Task: estimate the r²SCAN result for Y2Rh2Si3 (space group Cmcm).
Answer: elastic shear modulus 75.8 GPa, Young modulus 192 GPa, Poisson's ratio ν 0.27, density 6.33 g/cm3, B 137 GPa and universal elastic anisotropy index 0.17

Task: estimate the r2SCAN+rVV10 result for Tl3Mn2ZrSe6 (space group C2/m).
Answer: formation enthalpy -0.9 eV atom⁻¹

Q: What does r²SCAN give for TiTa4Nb3 (space group Pmmm)?
A: The mean Ti Bader volume is 11.6 Å^3, the mean Ta Bader volume is 19.8 Å^3 and the mean Nb Bader volume is 17.4 Å^3.

Q: What does r2SCAN+rVV10 give for C14H10FNO2 (space group P2_1)?
A: The calculated min. direct gap is 3.12 eV.